According to r2SCAN+rVV10, Cs1 N1 O3 Si2 (P6322) has a shear modulus of 64 GPa and an E-modulus of 157 GPa. At the GGA-PBE level, B1 Hf1 N1 Re1 (Cmcm) shows a shear modulus of 146 GPa and an E-modulus of 376 GPa. According to r²SCAN, Hg1 Tl1 Y1 (P-3m1) has a shear modulus of 32 GPa and an E-modulus of 83 GPa. At the GGA-PBE level, B4 Dy2 Os1 W1 (Pmn21) shows a shear modulus of 129 GPa and an E-modulus of 318 GPa. At the r2SCAN+rVV10 level, Cu1 In1 K4 Te4 (I222) shows a shear modulus of 7.8 GPa and an E-modulus of 20.8 GPa. According to r2SCAN+rVV10, o'-phosphoric anhydride has a shear modulus of 44 GPa and an E-modulus of 101 GPa. As measured, P2O5 (amorphous) has a shear modulus of 12.1 GPa and a Young's modulus of 31.3 GPa (293 K). According to r²SCAN, half-Heusler HfPtPb (F-43m) has a shear modulus of 60 GPa and an E-modulus of 156 GPa. According to r²SCAN, Cd3 Si5 Sr4 (P-6m2) has a shear modulus of 30 GPa and an E-modulus of 74 GPa.